DFT results

Crystal & Symmetry & Theory & Calculated band gap [eV] \\
\hline
PdBrCl & R-3, rhombohedral & G0W0 with spin-orbit coupling & 1.85 \\
lithium metaphosphate & P4$_1$22, tetragonal & DD-r2SCANH & 10.35 \\